{"compound": "a-HfO₂ with an areal fluorine density of 6.7×10¹⁴ cm⁻²", "system": "ligand transfer F* + AlCl(CH3)2 → CH3* + AlFCl(CH3), which hands CH3 to a top Hf atom (originally bonded to 5 F and 1 O), 1.19 nm² cell", "method": "RPBE//r2SCAN+rVV10", "remark": "r2SCAN+rVV10 missed its lab check on barriers; a more strongly bound state lies off this path; one patch of a glass that a learned potential made; the barrier may be largely the molecule's release from another site; the surface is metastable, as it has a lower form", "overall barrier (largest rise from any state to a later one, desorption included) [eV]": 1.12}